Calculated properties

compound, system, theory, remark, "log10 of the equilibrium fractional coverage by the intact molecule, ignoring reactions (250 °C)"
"methylated amorphous SiO2 (a model of SiOCH), with 2.8 Si-CH3 and 1.4 OH per nm²", "AsH3 adsorbed, 1.45 nm² cell, gas at 10 Pa", transition-state theory on ωB97M-V//r2SCAN+rVV10, not checked against measurements; one patch of a glass that a learned potential made; the slab may have a lower form, -7.3